DFT results

Formula, System, Method, Remark, Result
clean surface of InGaZnO4 in the amorphous phase, "surface Ga atom (bonded to 4 O, and to O of the adsorbate; 1.9 Å below the adsorbate-free surface's top heavy atom) beside intact adsorbed Si(OEt)4, adsorbed at an areal density of 0.86/nm²", PBEsol ΔSCF on r2SCAN+rVV10 geometries, "its lab check passed, but had no case like this; one small patch, and a learned potential made the glass; at best metastable, as a reacted form is lower", gallium 2p3/2 core-electron binding energy shift (ΔCEBE) from the same level in the substrate 0.25 eV
"aqueous conversion of [Zr(NO3)(OH)3(H2O)2] (distorted octahedral, singlet, ligand bound by 1 O) to [Zr(NO3)(OH)3(H2O)] (octahedral, singlet, ligand bound by 2 O)", "balanced by liquid water; ligand, in any protonation state: nitrate", r2SCAN-D4/SMD//B3LYP-D4 with no outer waters, not checked against measurements, standard Gibbs free energy change at 25 °C 1.2 kJ/mol
bare Cu(111) versus amorphous HfO2 with 6.7 OH per nm², "initial uptake of tetrakis(tert-butoxo)hafnium after the inhibitor bis(dimethylamino)dimethylsilane (100 Pa; a full layer wherever it stays), precursor at 10 Pa", transition-state theory on rev-vdW-DF2//r2SCAN+rVV10 (no better than guessing on published processes), "this method missed its lab check on sticking probabilities; first steps on ideal surfaces, not a film's selectivity; one patch of a glass that a learned potential made; this approach missed its lab check on selectivity; uptake on HfO2 is rough", orders of magnitude by which uptake on Cu(111) is faster than on HfO2 at 150 °C 12.9
bare Mo(110) surface, "ordered monolayer of the amine C4H11N (R-NH2 → RNH2*, R = butyl), Γ = 4.77 molecules nm⁻², 1/cell", BEEF-vdW on rev-vdW-DF2 geometries, this kind of calculation missed its lab check; such changes were mostly too negative, WF shift vs. uncoated substrate -2.57 eV
"HNEt2 adsorbed on Si(100)-(2×1), with one H on each dimer atom", "molecular adsorption, coverage 0.85 nm⁻²", HSE06-D3//r2SCAN+rVV10, not checked against measurements, E_ads (negative for stable adsorption) -0.43 eV
"H-covered (000-1) surface of the 4H polytype of SiC, with bilayer steps", "reaction NH3(g) + H* → NH2* + H2(g) (exchange with a surface group; the two bonds swap partners) at a surface Si atom at a step's edge, lateral cell area of 2.62 nm²", ωB97M-V//r2SCAN+rVV10, not checked against measurements, "energy of adsorption before reaction, with negative values for bound states -0.23 eV; overall reaction energy, from separated reactants to separated products -0.37 eV; energy of the adsorbed products relative to the separated reactants, before desorption -0.44 eV; energy cost of desorbing the gaseous product from the surface 0.07 eV"
the reaction SiH4* + F* → SiH3* + HF* on Si-terminated TaSi2(10-12), -, harmonic transition-state theory on r2SCAN+rVV10//rev-vdW-DF2, "the same calculation in rev-vdW-DF2 missed its lab check on barriers; the surface itself rearranges; the barrier may be far too high, as the path may not begin at the reactant's lowest pose", "200 °C forward rate constant per site at unit coverages, log10(k/s⁻¹) -4.0; 300 °C forward rate constant per site at unit coverages, log10(k/s⁻¹) -1.0; 400 °C forward rate constant per site at unit coverages, log10(k/s⁻¹) 1.1; lg(k_rev/s⁻¹) at 300 °C, site-normalised, unit coverages 5.9"
amorphous SiO2 film surface with an areal OH density of 4.1/nm², "MoO2Cl2 adsorbed on a full inhibitor layer of pinacolborane (bound by HBpin + H* → BC6H12O2* + H2; 2.8 per nm²), less one molecule per cell,, 1.45 nm² slab cell, gas phase at 10 Pa", transition-state theory on r2SCAN+rVV10, not checked against measurements; one patch of a glass that a learned potential made; the slab has a lower form; with estimated vibrations, "log10 of the equilibrium fractional coverage of the molecular (non-dissociated) precursor state at 400 °C, ignoring its reactions -8.6"
rutile (TiO2), "H_{i}–H_{i}, charge +1, spin 1/2, about C1 symmetry, nucleus: O with 3 Ti at 1.85 to 2.04 Å, 2.04 Å from the atom with the most spin", DD-PBE0 on HSE06 geometries, this charge is never the stable one, ¹⁷O isotropic hyperfine coupling constant 5.18 MHz; anisotropic ¹⁷O hyperfine coupling constant b (A∥ = a + 2b) -2.66 MHz; Voronoi atomic spin population ρ 0.013 electrons
reaction Ru(C2H5)Cp(CO)2(g) + 2 CH3OH(g) → Ru(s) + 7/2 C2H4(g) + 2 HCHO(g) + 2 CO(g), -, optB88-vdW//rev-vdW-DF2, "this method missed its lab check, putting depositions too far uphill", "reaction energy from total electronic energies 4.64 eV; free energy change of the reaction at 200 °C, 1 bar of each gas 0.85 eV; free energy change of the reaction at 300 °C, 1 bar of each gas 0.16 eV; free energy change of the reaction at 400 °C, 1 bar of each gas -0.51 eV"
amorphous GaZnO_x (Ga/Zn = 1/2), "O atom (bonded to 2 Ga and 2 Zn; 3.88 Å from the defect) at an O vacancy (charge +2; the missing O was bonded to 1 Ga and 3 Zn; nearest metals Ga at 2.1 Å, Zn at 2.2 Å, Zn at 2.4 Å, Zn at 3.1 Å and Zn at 3.1 Å)", HSE06 on r2SCAN geometries, such values missed their lab check; a learned potential made the glass, ¹⁷O C_Q 4.33 MHz
polar orthorhombic (Pca21) Hf0.5Zr0.5O2 with Gd on 6.25% of the cation sites and compensating vacancies on 1.56% of the O sites, "(111) film at -3% biaxial strain, one quasi-random Hf15Zr15Gd2O63 cell, single domain, axis 1 the long one and 3 along the polarization as counted from fluorite", DFT-r2SCAN, not checked against measurements, piezoelectric coefficient e33 -2.04 C m⁻²; piezoelectric coefficient e31 -0.78 C m⁻²; piezoelectric coefficient e32 -1.89 C m⁻²; piezoelectric coefficient e15 -0.13 C m⁻²; piezoelectric coefficient e24 0.87 C m⁻²
clean monoclinic HfO2(-111) surface, "Cl atom (bonded to Hf) of intact adsorbed HfCl4, adsorbed at an areal density of 0.76/nm²", HSE06 ΔSCF on r2SCAN+rVV10 geometries, "its lab check passed, but had no case like this; partly dissociated, with a bond stretched by over 18%", Cl 2p3/2 core-electron binding energy (CEBE) from the adsorbate-free substrate's vacuum level on a scale anchored to one measured line 203.83 eV
gaseous ReOF4⁻, "singlet, anion of: tetrafluorooxorhenium", PBE0-D3(BJ)//ωB97X-D3(BJ), -, relative electronic energy of the triplet (singlet = 0) 0.24 eV
Ti at the Σ19 (331)[1-10] symmetric tilt grain boundary in fcc Cu, "substituting for Cu 2.3 Å from the boundary plane, one solute atom per 1.11 nm²", DFT-r2SCAN, this method missed its lab check, E_seg relative to a substitutional site in bulk Cu (negative if bound) -0.36 eV
amorphous Si3N4, "reaction Si-N + H2 → Si-H + H-N of one molecule with one Si-N bond, lowest found in a search over such bonds", PBE0-D3(BJ) on r2SCAN+rVV10 geometries, "barely checked against measurements; a learned potential made the glass; probably about 0.2 eV too low, to judge by coupled cluster on molecules", relative TS energy ΔETS (w.r.t. the gas-phase reactant and guest-free glass) 1.36 eV